{"compound": "HfTa₂C₃", "space_group": "I4/mmm, no. 139", "method": "PBE", "atomic volume [Å³ per atom]": 11.6}
{"compound": "Fe3CoNi3", "space_group": "Cm", "method": "PET-OMat-S (machine-learned potential)", "remark": "without LO-TO splitting", "highest-frequency Γ mode without LO–TO splitting [cm⁻¹]": 284}